With r2SCAN, we obtain for K2Mg8Cd9 [R-3m] an E_form of -0.07 eV/atom.